First-principles data

Calculations on the aqueous oxidation of the Ge-Si bond of GeH2F-SiH3 (a cluster model of SiGe) by H2O2 (3 further explicit waters, etchant at 1 mol/L, multistep oxidation) with ωB97M-V/SMD//B3LYP-D4 (remark: this method missed its lab check; the change with temperature is unreliable; ωB97M-V's barriers for Ge and SiGe are far above those from measured etch rates) yield a maximum Gibbs energy rise from the reactants or any minimum to a later transition state at 80 °C of 117.9 kJ/mol and a log10 of the Eyring rate constant per bond (s⁻¹) at 80 °C and 1 M etchant of -4.6.

With ωB97M-V/SMD//B3LYP-D4, we obtain for SiGe etching by aqueous OH⁻ plus N(CH3)4⁺ (cluster GeH(OH)2-SiH3, Ge-Si bond broken) (3 further explicit waters, etchant at 1 mol/L, its parts already together, associative path) (remark: this method missed its lab check; the change with temperature is unreliable; ωB97M-V's barriers for Ge and SiGe are far above those from measured etch rates) a maximum Gibbs energy rise from the reactants or any minimum to a later transition state at 80 °C of 82.4 kJ/mol and a log10 of the per-bond transition state theory rate in s⁻¹ at 80 °C with 1 M preformed etchant complex of 0.7.

Calculations on the aqueous reaction of H3PO4 with SiF3–N(SiH3)2 (a molecular model of silicon nitride) to cleave the Si–N linkage (1 further explicit water, etchant at 1 mol/L, associative path) with ωB97M-V/SMD//B3LYP-D4 (remark: this method missed its lab check; the change with temperature is unreliable; ωB97M-V's Si-N barriers are far below those from measured etch rates) yield a maximum Gibbs energy rise from the reactants or any minimum to a later transition state at 80 °C of 54.3 kJ/mol, a log10 of the Eyring rate constant per bond (s⁻¹) at 80 °C and 1 M etchant of 4.8, a maximum Gibbs energy rise from the reactants or any minimum to a later transition state at 160 °C of 71.2 kJ/mol and a log10 of the Eyring rate constant per bond (s⁻¹) at 160 °C and 1 M etchant of 4.4.

With ωB97M-V/SMD//B3LYP-D4, we obtain for Si–C scission (cluster: Si(OH)3-CH3, model for: low-k SiCOH, etchant: aq. F⁻) (1 further explicit water, etchant at 1 mol/L, associative path) (remark: this method missed its lab check; the change with temperature is unreliable; B3LYP-D4 and ωB97M-V disagree, so the saddle may be misplaced; with so few waters the barrier may be far off) a maximum Gibbs energy rise from the reactants or any minimum to a later transition state at 80 °C of 135.5 kJ/mol and a log10 of the Eyring rate constant per bond (s⁻¹) at 80 °C and 1 M etchant of -7.2.